Calculated properties

Formula	Space group	Theory	Remark	net magnetic moment μ [Bohr magnetons per atom]
calcium lanthanum gallium antimonide (Ca₃LaGaSb₄)	P2₁/c	r2SCAN	-	0.0
GeSi₂P₄	C2/m	r²SCAN+rVV10	-	0.0
calcium vanadium carbide (CaVC)	P-1	r2SCAN	-	0.0
strontium zinc aluminum sulfide (SrZnAl₂S₅)	C2/m	r2SCAN	-	0.0
GeTeS	P-1	r²SCAN+rVV10	-	0.0
CaMnAl2O6	P21	r²SCAN+U	the magnetic order is undecided	0.0
Mn3Sc4In6Al11O36	P321	r2SCAN	the magnetic order is undecided	0.1
potassium ruthenium oxide (KRuO₃)	R-3	r2SCAN	-	0.0
intermetallic TiCo₇	Fm-3m	r2SCAN	-	1.3
sodium iron gallium oxide (NaFeGa₄O₈)	Cm	r²SCAN+U	the magnetic order is undecided	0.1
Li₂PoS₃	C2/c	r²SCANh	-	0.0
Ca₂Bi₂(PO₄)₃Cl	P1	r2SCAN	-	0.0
PrAsSe	P4/nmm	r2SCAN	4f moments left out	0.0
intermetallic MgHfAl	P-6	r2SCAN	the magnetic order is undecided	0.0
Cr3Ga	Pm-3n	PBEsol	-	0.0
Ba4Bi2O9	P21/c	r2SCAN	-	0.0
yttrium ruthenium oxide (Y₂RuO₆)	P2₁2₁2₁	r2SCAN	-	0.2
lead oxide (Pb₅O₄)	Pbcm	r²SCAN+rVV10	-	0.0
lanthanum manganese vanadium oxide (LaMn₃V₄O₁₂)	Im-3	r²SCAN+U	-	1.0
FeTiAsSe₂	Pm	r²SCAN+rVV10	-	0.0
MgAg4Bi2	R-3m	r²SCAN+rVV10	-	0.0
intermetallic NiCu₃	Pm-3m	r2SCAN	-	0.0
ordered In₀.₅Al₀.₅Se	C2/c	r²SCAN+rVV10	-	0.0
Bi2UO6	P21/c	r2SCAN	-	0.0
sodium vanadium manganese hydride (Na₂VMnH₆)	P4/mnc	r²SCAN+rVV10	-	0.0
Cd2Zn5FeSnS9	Cm	r2SCAN	-	0.0
LiMgZnCoMn₂O₈	Cmc2₁	r²SCAN+U	the magnetic order is undecided	0.4
intermetallic Ni₃Pd₅Ag	I4mm	r2SCAN	-	0.5
CrGa4Ge	P2221	r2SCAN	-	0.0
lead zirconium sulfide (PbZrS₃)	Pnma	r2SCAN	-	0.0
La2MnIrN4	P4/mmm	r2SCAN	-	0.0
Sr₂TeO₅	P2₁2₁2₁	r2SCAN	-	0.0